First-principles data

a free-standing (001) film of 6 cation layers cut from polar orthorhombic (Pca21) ZrO2, polar axis c, at +1.5% biaxial strain, with 1 × (OH⁻ added on the positive face and H⁺ added on the negative face) per 27 Å² cell by r2SCAN+rVV10 (remark: not checked against measurements) => interlayer relaxation between cation layers 1 and 2 relative to the bulk (numbered from the positive polar surface) -4.6 %, interlayer relaxation between cation layers 2 and 3 relative to the bulk (numbered from the positive polar surface) -1.0 %, interlayer relaxation between cation layers 3 and 4 relative to the bulk (numbered from the positive polar surface) -0.8 %, interlayer relaxation between cation layers 4 and 5 relative to the bulk (numbered from the positive polar surface) 0.7 %, interlayer relaxation between cation layers 5 and 6 relative to the bulk (numbered from the positive polar surface) -1.7 %
substrate-free HfO2 film 2 cation layers thick, cut parallel to the (010) plane of the antipolar Pbca crystal, Miller indices referred to a 10.0 × 5.2 × 5.0 Å cell, clean surface by r2SCAN+rVV10 (remark: this method missed its lab check; the film left that phase as it relaxed, and what it became depends on the search) => surface relaxation of the metal-layer spacing d_1,2 compared with the bulk crystal (first layer outermost, mean of both surfaces) -11.7 %